DFT results

| crystal | symmetry | method | remark | result |
|---|---|---|---|---|
| CuNiCoSnS₄ | P1, no. 1 | r2SCAN+rVV10 | - | largest atomic moment 2.16 μB; magnetisation 0.00 T; lead of parallel spins over the best other order -15 meV per magnetic atom |
| AlRuO₃ | C2/m, no. 12 | r2SCAN meta-GGA | the magnetic order is undecided | largest atomic moment 0.68 μB; magnetisation 0.00 T; lead of parallel spins over the best other order -1 meV per magnetic atom |
| TaV₂In | Fm3̄m, no. 225 | r2SCAN meta-GGA | - | largest atomic moment 2.27 μB; magnetisation 0.00 T; lead of parallel spins over the best other order -440 meV per magnetic atom |
| BaMnNbO5 | P-1 | r2SCAN+U | the magnetic order is undecided | largest atomic moment 3.39 μB; magnetisation 0.23 T; lead of parallel spins over the best other order -7.3 meV per magnetic atom |
| ZrNbFe₃Ga | P3̄m1, no. 164 | r2SCAN meta-GGA | - | largest atomic moment 2.42 μB; magnetisation 0.00 T; size of the spin polarisation at Fermi level 0.00 %; lead of parallel spins over the best other order -33 meV per magnetic atom |
| MoMn₂Co₃B₃ | Pmma, no. 51 | r2SCAN meta-GGA | - | largest atomic moment 2.96 μB; magnetisation 1.33 T; size of the spin polarisation at Fermi level 48 %; lead of parallel spins over the best other order 55 meV per magnetic atom |
| Na₃Sr₅Nb₄V₄O₂₄ | C2, no. 5 | r2SCAN meta-GGA | - | largest atomic moment 0.89 μB; magnetisation 0.12 T; size of the spin polarisation at Fermi level 100 %; lead of parallel spins over the best other order 9 meV per magnetic atom |
| V₆SbP | P4₂22, no. 93 | r2SCAN meta-GGA | the magnetic order is undecided | largest atomic moment 0.56 μB; magnetisation 0.04 T; size of the spin polarisation at Fermi level 5 %; lead of parallel spins over the best other order 2 meV per magnetic atom |